Computed values

β-silicon nitride (P6_3/m, no. 176), hydrogen interstitial adjacent to a nitrogen vacancy defect (H_i–v_N), N site type: 3 × Si at mean 1.74 Å, spin polarization 0 μB at q = -2 and 1 μB at q = -3
functional: r2SCAN meta-GGA
mass-weighted atomic displacement between the relaxed -2 and -3 charge states: 1.84 amu^½ Å
maximum atomic displacement between charge states -2 and -3: 0.17 Å